Computed values

InGaZnO4 with an amorphous structure, O atom (neighbours Ga at 1.81 Å (which has 4 O), Zn at 1.93 Å (5 O), Zn at 2.01 Å (3 O); 2.6 Å from the defect) at interstitial H (charge -1; as H on metal; nearest metals Zn at 1.6 Å, Zn at 1.8 Å, Ga at 2.6 Å, Zn at 2.7 Å and In at 3.2 Å) by LAK on r²SCAN geometries (remark: such values missed their lab check; a learned potential made the glass; usually not the lowest form at this charge) -> ¹⁷O C_Q 4.50 MHz, EFG asymmetry parameter η 0.74
a-InGaO (In:Ga = 1:2), O atom (bonded to 2 In and 1 Ga; 2.62 Å from the defect) at interstitial H (charge -1; as H on metal; nearest metals In at 1.8 Å, In at 2.0 Å, Ga at 2.8 Å, In at 3.0 Å and In at 3.6 Å) by LAK on r²SCAN geometries (remark: such values missed their lab check; a learned potential made the glass; usually not the lowest form at this charge; includes a lasting rearrangement of the glass) -> ¹⁷O C_Q 4.10 MHz
In-Ga-Zn oxide (amorphous, 5:1:3 metal atomic ratio), O atom (bonded to 3 In and 1 Zn; 3.77 Å from the defect) at an O vacancy holding one H (charge -1; as H on metal; the missing O was bonded to 1 Ga and 2 Zn; nearest metals In at 1.6 Å, In at 1.8 Å, Zn at 1.9 Å, Zn at 3.5 Å and In at 3.6 Å) by HSE06 on r²SCAN geometries (remark: such values missed their lab check; a learned potential made the glass; it may ionize in a larger cell; metals trap two of the electrons, and in HSE06 such forms are almost never as stable as charge +1) -> ¹⁷O C_Q 1.28 MHz
In-Ga-Zn oxide (amorphous, 2:1:3 metal atomic ratio), O atom (bonded to 3 In; to 4 In without the defect; 2.39 Å from the defect) at an O vacancy (charge +2; the missing O was bonded to 2 In, 1 Ga and 1 Zn; nearest metals In at 2.4 Å, In at 2.5 Å, Zn at 2.6 Å, Ga at 2.8 Å and Zn at 2.9 Å) by HSE06 on r²SCAN geometries (remark: such values missed their lab check; a learned potential made the glass) -> ¹⁷O C_Q 5.20 MHz
In-Ga-Zn oxide (amorphous, 1:3:2 metal atomic ratio), O atom (bonded to 1 In, 1 Ga and 1 Zn at 1.87 to 2.10 Å), defect-free, quenched sample 3 by r2SCAN (remark: such values missed their lab check; a learned potential made the glass) -> ¹⁷O C_Q 4.45 MHz, EFG asymmetry parameter η 0.87
In-Ga-Zn oxide (amorphous, 2:2:1 metal atomic ratio), O atom (bonded to 3 In and 1 Zn; 2.35 Å from the defect) at interstitial H (charge -1; as a hydroxyl; nearest metals In at 2.6 Å, In at 2.6 Å, In at 2.7 Å, Ga at 2.8 Å and In at 2.8 Å) by r2SCAN (remark: such values missed their lab check; a learned potential made the glass; it may ionize in a larger cell; metals trap two of the electrons, and in HSE06 such forms are almost never as stable as charge +1) -> ¹⁷O C_Q -2.40 MHz, EFG asymmetry parameter η 0.72
a-InZnO (In:Zn = 2:1), O atom (of a hydroxyl; neighbours In at 2.14 Å (which has 6 O), In at 2.17 Å (6 O); H at 0.976 Å; 0.98 Å from the defect) at interstitial H (charge -1; as a hydroxyl; nearest metals In at 2.5 Å, In at 2.8 Å, In at 2.8 Å, In at 3.1 Å and In at 3.4 Å) by HSE06 on r²SCAN geometries (remark: such values missed their lab check; a learned potential made the glass; metals trap two of the electrons, and in HSE06 such forms are almost never as stable as charge +1; includes a lasting rearrangement of the glass) -> ¹⁷O C_Q -5.73 MHz, EFG asymmetry parameter η 0.87
In-Ga-Zn oxide (amorphous, 1:1:4 metal atomic ratio), O atom (bonded to 1 Ga and 2 Zn; 3.23 Å from the defect) at an O vacancy (charge 0; the missing O was bonded to 4 Zn; nearest metals Zn at 1.7 Å, Zn at 1.8 Å, Zn at 2.0 Å, Zn at 2.1 Å and Zn at 2.8 Å) by HSE06 on r²SCAN geometries (remark: such values missed their lab check; a learned potential made the glass) -> ¹⁷O C_Q 4.13 MHz
a-InZnO (In:Zn = 1:2), O atom (bonded to 1 In and 3 Zn; 3.34 Å from the defect) at an O vacancy holding two H (charge +2; as one H on metal and a hydroxyl; the missing O was bonded to 2 In and 2 Zn; nearest metals Zn at 2.0 Å, In at 2.1 Å, In at 2.6 Å, Zn at 3.0 Å and Zn at 3.0 Å) by HSE06 on r²SCAN geometries (remark: such values missed their lab check; a learned potential made the glass) -> ¹⁷O C_Q -2.78 MHz
amorphous In-Ga oxide (In:Ga = 3:1), O atom (bonded to 3 In and 1 Ga at 2.06 to 2.22 Å), defect-free, quenched sample 2 by r²SCAN with semicore states (remark: such values missed their lab check; a learned potential made the glass) -> ¹⁷O C_Q -2.78 MHz
amorphous In-Ga-Zn oxide (In:Ga:Zn = 2:1:1), O atom (of a hydroxyl; neighbours Zn at 2.04 Å (which has 4 O), Zn at 2.18 Å (4 O), In at 2.18 Å (6 O); H at 0.989 Å; 0.99 Å from the defect) at interstitial H (charge -1; as a hydroxyl; nearest metals In at 2.5 Å, Zn at 2.5 Å, In at 2.6 Å, In at 2.6 Å and Zn at 2.7 Å) by r2SCAN (remark: such values missed their lab check; a learned potential made the glass; metals trap two of the electrons, and in HSE06 such forms are almost never as stable as charge +1) -> ¹⁷O C_Q -4.60 MHz, EFG asymmetry parameter η 0.75
In-Ga-Zn oxide (amorphous, 2:1:2 metal atomic ratio), O atom (bonded to 3 In and 1 Zn at 2.10 to 2.28 Å), defect-free, quenched sample 4 by LAK on r²SCAN geometries (remark: such values missed their lab check; a learned potential made the glass) -> ¹⁷O C_Q 3.56 MHz
In-Ga-Zn oxide (amorphous, 1:3:6 metal atomic ratio), O atom (bonded to 1 Ga and 3 Zn; 3.11 Å from the defect) at an O vacancy holding one H (charge -1; as H on metal; the missing O was bonded to 2 Ga and 2 Zn; nearest metals Ga at 1.3 Å, Zn at 1.8 Å, Zn at 2.0 Å, Zn at 3.1 Å and Ga at 3.6 Å) by LAK on r²SCAN geometries (remark: such values missed their lab check; a learned potential made the glass; metals trap two of the electrons, and in HSE06 such forms are almost never as stable as charge +1; includes a lasting rearrangement of the glass) -> ¹⁷O C_Q 2.15 MHz
a-InZnO (In:Zn = 1:3), O atom (bonded to 2 In and 2 Zn; 3.09 Å from the defect) at interstitial H (charge -1; as H on metal; nearest metals Zn at 1.7 Å, Zn at 1.8 Å, In at 2.7 Å, Zn at 2.7 Å and Zn at 2.9 Å) by r2SCAN (remark: such values missed their lab check; a learned potential made the glass; usually not the lowest form at this charge) -> ¹⁷O C_Q -1.25 MHz, EFG asymmetry parameter η 0.89
In-Ga-Zn oxide (amorphous, 1:1:2 metal atomic ratio), O atom (bonded to 2 In and 2 Zn; 3.09 Å from the defect) at an O vacancy (charge 0; the missing O was bonded to 1 In and 3 Zn; nearest metals In at 1.6 Å, Zn at 1.8 Å, Zn at 2.3 Å, Zn at 2.4 Å and Ga at 3.6 Å) by r2SCAN (remark: such values missed their lab check; a learned potential made the glass) -> ¹⁷O C_Q -2.92 MHz, EFG asymmetry parameter η 0.80
amorphous Ga2O3, O atom (bonded to 3 Ga; 3.71 Å from the defect) at an O vacancy (charge +2; the missing O was bonded to 3 Ga; nearest metals Ga at 2.4 Å, Ga at 2.5 Å, Ga at 2.6 Å, Ga at 3.5 Å and Ga at 3.5 Å) by HSE06 on r²SCAN geometries (remark: such values missed their lab check; a learned potential made the glass; includes a lasting rearrangement of the glass) -> ¹⁷O C_Q 4.56 MHz